DFT results

compound  case  functional  remark  ⁷¹Ga NMR quadrupolar coupling parameter C_Q [MHz]  asymmetry parameter of the nuclear quadrupole interaction
melt-quenched amorphous InGaZnO₄ (quench rate 270 K/ps)  Ga atom (bonded to 5 O; to 4 O without the defect; 3.68 Å from the defect) at interstitial H (charge -1; as H on metal; nearest metals Zn at 1.7 Å, In at 1.8 Å, Zn at 2.9 Å, Ga at 3.2 Å and In at 3.4 Å)  r²SCAN  such values missed their lab check; a learned potential made the glass; usually not the lowest form at this charge; includes a lasting rearrangement of the glass  16.1  0.72